r²SCAN predicts that an O atom (bonded to 4 In; 3.39 Å from the defect) at interstitial H (charge +1; as a hydroxyl; nearest metals In at 2.7 Å, In at 2.8 Å, In at 3.1 Å, In at 3.2 Å and In at 3.2 Å) in amorphous form of In2O3 (remark: not checked against measurements; a learned potential made the glass; includes a lasting rearrangement of the glass; without the cell's charged background, about 0.2 eV higher per unit of positive charge; with the core hole its sign may differ) has an initial-state contribution to the O 1s binding energy shift from the average over O atoms in the defect-free film of 0.08 eV and an initial-state O 1s core-level binding energy shift relative to the same atom in the defect-free structure of 0.05 eV.
r²SCAN predicts that an O atom (bonded to 2 In and 1 Ga; 2.83 Å from the defect) at interstitial H (charge +1; as a hydroxyl; nearest metals Ga at 2.5 Å, Ga at 2.6 Å, In at 2.6 Å, In at 2.7 Å and In at 2.7 Å) in amorphous InGaZnO4 cooled from the melt at 3 K/ps (remark: not checked against measurements; a learned potential made the glass; without the cell's charged background, about 0.2 eV higher per unit of positive charge; with the core hole its sign may differ) has an initial-state contribution to the O 1s binding energy shift from the average over O atoms in the defect-free film of 0.09 eV and an initial-state O 1s core-level binding energy shift relative to the same atom in the defect-free structure of 0.03 eV.
r²SCAN predicts that an O atom (neighbours Ga at 1.85 Å (which has 4 O), In at 2.04 Å (5 O), In at 2.22 Å (5 O); 2.87 Å from the defect) at an O vacancy (charge +2; the missing O was bonded to 3 In; nearest metals In at 2.3 Å, In at 2.5 Å, In at 3.0 Å, In at 3.2 Å and In at 3.5 Å) in amorphous In-Ga-Zn oxide (In:Ga:Zn = 10:1:1) (remark: not checked against measurements; a learned potential made the glass; without the cell's charged background, about 0.2 eV higher per unit of positive charge; with the core hole its sign may differ) has an initial-state contribution to the O 1s binding energy shift from the average over O atoms in the defect-free film of 0.47 eV and an initial-state O 1s core-level binding energy shift relative to the same atom in the defect-free structure of 0.43 eV.
r²SCAN predicts that an O atom (bonded to 2 In, 1 Ga and 1 Zn; 3.40 Å from the defect) at interstitial H (charge +1; as a hydroxyl; nearest metals In at 2.6 Å, In at 2.7 Å, In at 2.7 Å, Zn at 2.8 Å and Ga at 3.2 Å) in amorphous 2:1:1 indium-gallium-zinc oxide (remark: not checked against measurements; a learned potential made the glass; without the cell's charged background, about 0.2 eV higher per unit of positive charge; with the core hole its sign may differ) has an initial-state contribution to the O 1s binding energy shift from the average over O atoms in the defect-free film of 0.05 eV and an initial-state O 1s core-level binding energy shift relative to the same atom in the defect-free structure of 0.09 eV.
r²SCAN predicts that an O atom (bonded to 2 In and 2 Zn; 1.90 Å from the defect) at interstitial H (charge -1; as a hydroxyl; nearest metals Zn at 2.3 Å, Zn at 2.5 Å, In at 2.6 Å, In at 2.6 Å and In at 2.9 Å) in amorphous In-Ga-Zn oxide (In:Ga:Zn = 3:1:2) (remark: not checked against measurements; a learned potential made the glass; it may ionize in a larger cell; metals trap two of the electrons, and in HSE06 such forms are almost never as stable as charge +1; without the cell's charged background, about 0.2 eV higher per unit of positive charge; with the core hole its sign may differ) has an initial-state contribution to the O 1s binding energy shift from the average over O atoms in the defect-free film of 0.45 eV and an initial-state O 1s core-level binding energy shift relative to the same atom in the defect-free structure of 0.30 eV.
r²SCAN predicts that an O atom (bonded to 1 In and 2 Ga; 2.85 Å from the defect) at interstitial H (charge -1; as H on metal; nearest metals In at 1.8 Å, Ga at 2.7 Å, In at 2.8 Å, Ga at 2.9 Å and Ga at 3.1 Å) in amorphous In-Ga oxide (In:Ga = 1:1) (remark: not checked against measurements; a learned potential made the glass; usually not the lowest form at this charge; without the cell's charged background, about 0.2 eV higher per unit of positive charge; with the core hole its sign may differ) has an initial-state contribution to the O 1s binding energy shift from the average over O atoms in the defect-free film of -0.06 eV and an initial-state O 1s core-level binding energy shift relative to the same atom in the defect-free structure of -0.01 eV.
r²SCAN gives an O atom (bonded to 2 Ga and 1 Zn; 3.24 Å from the defect) at an O vacancy holding one H (charge +1; as H on metal; the missing O was bonded to 1 In, 1 Ga and 1 Zn; nearest metals Zn at 1.8 Å, In at 2.2 Å, Ga at 2.7 Å, Zn at 3.3 Å and Zn at 3.7 Å) in amorphous In-Ga-Zn oxide (In:Ga:Zn = 1:3:2) (remark: not checked against measurements; a learned potential made the glass; without the cell's charged background, about 0.2 eV higher per unit of positive charge; with the core hole its sign may differ) an initial-state contribution to the O 1s binding energy shift from the average over O atoms in the defect-free film of 0.07 eV and an initial-state O 1s core-level binding energy shift relative to the same atom in the defect-free structure of 0.04 eV.
r²SCAN predicts that an O atom (bonded to 3 In; 2.81 Å from the defect) at interstitial H (charge -1; as H on metal; nearest metals In at 1.8 Å, In at 2.0 Å, In at 2.4 Å, In at 3.2 Å and In at 3.6 Å) in amorphous 4:1:1 indium-gallium-zinc oxide (remark: not checked against measurements; a learned potential made the glass; the structure isn't a minimum in HSE06; usually not the lowest form at this charge; includes a lasting rearrangement of the glass; without the cell's charged background, about 0.2 eV higher per unit of positive charge; with the core hole its sign may differ) has an initial-state contribution to the O 1s binding energy shift from the average over O atoms in the defect-free film of -0.58 eV and an initial-state O 1s core-level binding energy shift relative to the same atom in the defect-free structure of -0.12 eV.
r²SCAN predicts that an O atom (bonded to 1 In and 3 Zn; 3.36 Å from the defect) at interstitial H (charge +1; as a hydroxyl; nearest metals Zn at 2.5 Å, In at 2.6 Å, Zn at 2.6 Å, Zn at 2.6 Å and Zn at 2.6 Å) in a-InZnO (In:Zn = 1:3) (remark: not checked against measurements; a learned potential made the glass; without the cell's charged background, about 0.2 eV higher per unit of positive charge; with the core hole its sign may differ) has an initial-state contribution to the O 1s binding energy shift from the average over O atoms in the defect-free film of 0.28 eV and an initial-state O 1s core-level binding energy shift relative to the same atom in the defect-free structure of 0.24 eV.
r²SCAN predicts that an O atom (bonded to 1 Ga and 3 Zn; 2.46 Å from the defect) at an O vacancy holding one H (charge -1; as H on metal; the missing O was bonded to 1 In and 3 Zn; nearest metals Zn at 1.6 Å, Zn at 1.8 Å, In at 2.0 Å, Zn at 2.1 Å and Zn at 3.5 Å) in amorphous 1:1:4 indium-gallium-zinc oxide (remark: not checked against measurements; a learned potential made the glass; it may ionize in a larger cell; metals trap two of the electrons, and in HSE06 such forms are almost never as stable as charge +1; without the cell's charged background, about 0.2 eV higher per unit of positive charge; with the core hole its sign may differ) has an initial-state contribution to the O 1s binding energy shift from the average over O atoms in the defect-free film of 0.06 eV and an initial-state O 1s core-level binding energy shift relative to the same atom in the defect-free structure of -0.23 eV.
r²SCAN predicts that an O atom (neighbours Ga at 1.84 Å (which has 4 O), Zn at 2.11 Å (4 O), Zn at 2.17 Å (4 O), In at 2.19 Å (5 O)) in amorphous 1:3:6 indium-gallium-zinc oxide (undefected host, quenched structure no. 1) (remark: not checked against measurements; a learned potential made the glass) has an initial-state contribution to the O 1s binding energy shift from the average over O atoms in the defect-free film of 0.00 eV.
r²SCAN gives an O atom (bonded to 1 Ga and 3 Zn; 3.67 Å from the defect) at an O vacancy (charge +2; the missing O was bonded to 4 Zn; nearest metals Zn at 2.4 Å, Zn at 2.5 Å, Zn at 2.5 Å, Zn at 2.7 Å and Zn at 3.6 Å) in amorphous Ga-Zn oxide (Ga:Zn = 1:5) (remark: not checked against measurements; a learned potential made the glass; without the cell's charged background, about 0.2 eV higher per unit of positive charge; with the core hole its sign may differ) an initial-state contribution to the O 1s binding energy shift from the average over O atoms in the defect-free film of 0.42 eV and an initial-state O 1s core-level binding energy shift relative to the same atom in the defect-free structure of -0.05 eV.
r²SCAN predicts that an O atom (bonded to 1 In, 1 Ga and 1 Zn; 2.77 Å from the defect) at interstitial H (charge -1; as a hydroxyl; nearest metals Zn at 2.3 Å, In at 2.5 Å, Zn at 2.5 Å, In at 2.6 Å and Ga at 2.7 Å) in amorphous 2:1:2 indium-gallium-zinc oxide (remark: not checked against measurements; a learned potential made the glass; it may ionize in a larger cell; metals trap two of the electrons, and in HSE06 such forms are almost never as stable as charge +1; includes a lasting rearrangement of the glass; without the cell's charged background, about 0.2 eV higher per unit of positive charge; with the core hole its sign may differ) has an initial-state contribution to the O 1s binding energy shift from the average over O atoms in the defect-free film of 0.26 eV and an initial-state O 1s core-level binding energy shift relative to the same atom in the defect-free structure of 0.41 eV.
r²SCAN gives an O atom (bonded to 2 In and 2 Zn; 2.61 Å from the defect) at an O vacancy (charge +2; the missing O was bonded to 1 In and 3 Zn; nearest metals Zn at 2.3 Å, Zn at 2.3 Å, Zn at 2.5 Å, In at 2.5 Å and Zn at 3.0 Å) in a-InZnO (In:Zn = 1:1) (remark: not checked against measurements; a learned potential made the glass; without the cell's charged background, about 0.2 eV higher per unit of positive charge; with the core hole its sign may differ) an initial-state contribution to the O 1s binding energy shift from the average over O atoms in the defect-free film of 0.55 eV and an initial-state O 1s core-level binding energy shift relative to the same atom in the defect-free structure of 0.65 eV.
r²SCAN gives an O atom (bonded to 1 In, 1 Ga and 1 Zn; 2.85 Å from the defect) at an O vacancy (charge +2; the missing O was bonded to 1 In, 1 Ga and 2 Zn; nearest metals Zn at 2.1 Å, Zn at 2.1 Å, In at 2.4 Å, Ga at 2.6 Å and In at 3.0 Å) in amorphous 2:1:3 indium-gallium-zinc oxide (remark: not checked against measurements; a learned potential made the glass; without the cell's charged background, about 0.2 eV higher per unit of positive charge; with the core hole its sign may differ) an initial-state contribution to the O 1s binding energy shift from the average over O atoms in the defect-free film of -0.36 eV and an initial-state O 1s core-level binding energy shift relative to the same atom in the defect-free structure of 0.32 eV.
r²SCAN gives an O atom (bonded to 2 In and 2 Zn; 3.17 Å from the defect) at interstitial H (charge -1; as H on metal; nearest metals Zn at 1.7 Å, Zn at 1.7 Å, Ga at 2.8 Å, Zn at 3.0 Å and In at 3.1 Å) in amorphous 5:1:6 indium-gallium-zinc oxide (remark: not checked against measurements; a learned potential made the glass; usually not the lowest form at this charge; without the cell's charged background, about 0.2 eV higher per unit of positive charge; with the core hole its sign may differ) an initial-state contribution to the O 1s binding energy shift from the average over O atoms in the defect-free film of 0.19 eV and an initial-state O 1s core-level binding energy shift relative to the same atom in the defect-free structure of 0.12 eV.
r²SCAN gives an O atom (bonded to 4 In; 3.88 Å from the defect) at an O vacancy holding two H (charge +2; as one H on metal and a hydroxyl; the missing O was bonded to 2 In and 2 Zn; nearest metals In at 2.0 Å, Zn at 2.1 Å, In at 2.7 Å, Zn at 3.3 Å and Zn at 3.4 Å) in a-InZnO (In:Zn = 2:1) (remark: not checked against measurements; a learned potential made the glass; without the cell's charged background, about 0.2 eV higher per unit of positive charge; with the core hole its sign may differ) an initial-state contribution to the O 1s binding energy shift from the average over O atoms in the defect-free film of 0.24 eV and an initial-state O 1s core-level binding energy shift relative to the same atom in the defect-free structure of -0.03 eV.
r²SCAN predicts that an O atom (bonded to 2 In and 1 Ga; 3.64 Å from the defect) at interstitial H (charge -1; as a hydroxyl; nearest metals Ga at 2.4 Å, In at 2.5 Å, Ga at 3.0 Å, In at 3.3 Å and Ga at 3.3 Å) in amorphous In-Ga-Zn oxide (In:Ga:Zn = 1:2:1) (remark: not checked against measurements; a learned potential made the glass; metals trap two of the electrons, and in HSE06 such forms are almost never as stable as charge +1; includes a lasting rearrangement of the glass; without the cell's charged background, about 0.2 eV higher per unit of positive charge; with the core hole its sign may differ) has an initial-state contribution to the O 1s binding energy shift from the average over O atoms in the defect-free film of 0.45 eV and an initial-state O 1s core-level binding energy shift relative to the same atom in the defect-free structure of -0.03 eV.
r²SCAN predicts that an O atom (bonded to 1 In, 1 Ga and 1 Zn; 3.30 Å from the defect) at an O vacancy holding one H (charge -1; as H on metal; the missing O was bonded to 2 In and 2 Zn; nearest metals Zn at 2.0 Å, In at 2.3 Å, In at 2.4 Å, Ga at 2.5 Å and Zn at 2.6 Å) in amorphous 3:1:1 indium-gallium-zinc oxide (remark: not checked against measurements; a learned potential made the glass; it may ionize in a larger cell; metals trap two of the electrons, and in HSE06 such forms are almost never as stable as charge +1; without the cell's charged background, about 0.2 eV higher per unit of positive charge; with the core hole its sign may differ) has an initial-state contribution to the O 1s binding energy shift from the average over O atoms in the defect-free film of -0.10 eV and an initial-state O 1s core-level binding energy shift relative to the same atom in the defect-free structure of -0.24 eV.
r²SCAN predicts that an O atom (bonded to 1 In and 2 Ga; 3.01 Å from the defect) at an O vacancy holding one H (charge -1; as H on metal; the missing O was bonded to 3 In; nearest metals In at 1.4 Å, In at 2.1 Å, In at 2.3 Å, Zn at 2.9 Å and Zn at 3.3 Å) in amorphous 4:2:3 indium-gallium-zinc oxide (remark: not checked against measurements; a learned potential made the glass; it may ionize in a larger cell; metals trap two of the electrons, and in HSE06 such forms are almost never as stable as charge +1; without the cell's charged background, about 0.2 eV higher per unit of positive charge; with the core hole its sign may differ) has an initial-state contribution to the O 1s binding energy shift from the average over O atoms in the defect-free film of -0.16 eV and an initial-state O 1s core-level binding energy shift relative to the same atom in the defect-free structure of 0.00 eV.
r²SCAN gives an O atom (bonded to 1 Ga and 3 Zn; 3.15 Å from the defect) at an O vacancy holding one H (charge +1; as H on metal; the missing O was bonded to 2 Ga and 2 Zn; nearest metals Ga at 1.7 Å, Zn at 2.5 Å, Zn at 2.7 Å, Zn at 3.4 Å and Ga at 3.6 Å) in a-GaZnO (Ga:Zn = 1:2) (remark: not checked against measurements; a learned potential made the glass; includes a lasting rearrangement of the glass; without the cell's charged background, about 0.2 eV higher per unit of positive charge; with the core hole its sign may differ) an initial-state contribution to the O 1s binding energy shift from the average over O atoms in the defect-free film of 0.04 eV and an initial-state O 1s core-level binding energy shift relative to the same atom in the defect-free structure of -0.14 eV.
r²SCAN predicts that an O atom (neighbours Ga at 1.89 Å (which has 4 O), Ga at 1.90 Å (5 O), Ga at 1.99 Å (4 O); 3.97 Å from the defect) at an O vacancy holding one H (charge +1; as H on metal; the missing O was bonded to 2 Ga and 1 Zn; nearest metals Zn at 1.9 Å, Ga at 2.1 Å, Ga at 2.2 Å, Ga at 3.2 Å and Zn at 3.2 Å) in a-GaZnO (Ga:Zn = 1:1) (remark: not checked against measurements; a learned potential made the glass; without the cell's charged background, about 0.2 eV higher per unit of positive charge; with the core hole its sign may differ) has an initial-state contribution to the O 1s binding energy shift from the average over O atoms in the defect-free film of 0.28 eV and an initial-state O 1s core-level binding energy shift relative to the same atom in the defect-free structure of 1.03 eV.
r²SCAN predicts that an O atom (bonded to 1 In and 2 Ga; 2.79 Å from the defect) at interstitial H (charge +1; as a hydroxyl; nearest metals In at 2.3 Å, Ga at 2.6 Å, In at 2.6 Å, In at 2.7 Å and Ga at 2.9 Å) in amorphous In-Ga-Zn oxide (In:Ga:Zn = 2:2:1) (remark: not checked against measurements; a learned potential made the glass; without the cell's charged background, about 0.2 eV higher per unit of positive charge; with the core hole its sign may differ) has an initial-state contribution to the O 1s binding energy shift from the average over O atoms in the defect-free film of -0.18 eV and an initial-state O 1s core-level binding energy shift relative to the same atom in the defect-free structure of -0.17 eV.
r²SCAN gives an O atom (bonded to 2 In and 1 Ga; 2.90 Å from the defect) at an O vacancy holding one H (charge +1; as H on metal; the missing O was bonded to 2 In and 1 Ga; nearest metals In at 1.9 Å, In at 2.1 Å, Ga at 2.6 Å, Ga at 3.1 Å and Ga at 3.3 Å) in a-InGaO (In:Ga = 2:1) (remark: not checked against measurements; a learned potential made the glass; without the cell's charged background, about 0.2 eV higher per unit of positive charge; with the core hole its sign may differ) an initial-state contribution to the O 1s binding energy shift from the average over O atoms in the defect-free film of -0.36 eV and an initial-state O 1s core-level binding energy shift relative to the same atom in the defect-free structure of 0.00 eV.
r²SCAN predicts that an O atom (bonded to 3 Ga; 2.97 Å from the defect) at interstitial H (charge +1; as a hydroxyl; nearest metals Ga at 2.3 Å, Ga at 2.4 Å, Ga at 2.4 Å, Ga at 2.8 Å and Ga at 3.0 Å) in amorphous form of Ga2O3 (remark: not checked against measurements; a learned potential made the glass; without the cell's charged background, about 0.2 eV higher per unit of positive charge; with the core hole its sign may differ) has an initial-state contribution to the O 1s binding energy shift from the average over O atoms in the defect-free film of -0.05 eV and an initial-state O 1s core-level binding energy shift relative to the same atom in the defect-free structure of 0.04 eV.
r²SCAN predicts that an O atom (bonded to 1 Ga and 3 Zn; 2.64 Å from the defect) at interstitial H (charge -1; as H on metal; nearest metals Ga at 1.7 Å, In at 1.9 Å, Zn at 2.7 Å, In at 3.1 Å and Zn at 3.2 Å) in amorphous 1:1:2 indium-gallium-zinc oxide (remark: not checked against measurements; a learned potential made the glass; usually not the lowest form at this charge; without the cell's charged background, about 0.2 eV higher per unit of positive charge; with the core hole its sign may differ) has an initial-state contribution to the O 1s binding energy shift from the average over O atoms in the defect-free film of 0.25 eV and an initial-state O 1s core-level binding energy shift relative to the same atom in the defect-free structure of -0.21 eV.